DFT results

Formula	Space group	Theory	Spin-only magnetisation [T]	measured
Mn₄Co₇As₆	Im3̄m	r²SCAN with spin–orbit coupling	1.27	-
ScPaV₂O₈	I4̄	r²SCAN with spin–orbit coupling	0.17	-
MnNiIrAl	F4̄3m	r²SCAN with spin–orbit coupling	1.10	-
Mn2CoZn	P4mm	r²SCAN with spin–orbit coupling	0.22	-
V₄Fe₃Ru₂	P3̄m1	r²SCAN with spin–orbit coupling	0.56	-
Heusler Ni₂MnSb	-	r²SCAN with spin–orbit coupling	0.92	saturation moment per atom = 0.825 μB
Fe₃Ni₂	P4/mmm	r²SCAN with spin–orbit coupling	2.00	Fe0.6Ni0.4 (alloy, L1_0, P4/mmm): saturation magnetisation = 1.847 T (film, partially ordered, alternate monolayer deposition)
europium(II) thiocyanate	C2/c	r²SCAN with spin–orbit coupling	0.63	-
YNi₄Rh	F4̄3m	r²SCAN with spin–orbit coupling	0.39	-
LuFe₄Al₈	I4/mmm	r²SCAN with spin–orbit coupling	0.43	-
HfMnCo₂	Fm3̄m	r²SCAN with spin–orbit coupling	1.08	-
Li₂GdYF₈	I4̄	r²SCAN with spin–orbit coupling	0.56	-